ZB GaAs, Mo dopant on a Ga site, charge -1, atom: As with 1 Mo at 2.44 Å and 3 Ga at 2.45 Å, 2.4 Å from the defect; HSE06 ΔSCF on r²SCAN geometries (remark: such values missed their lab check; one k-point can split like atoms by about 0.3 eV); change in arsenic 3d binding energy from its perfect-crystal value: -0.63 eV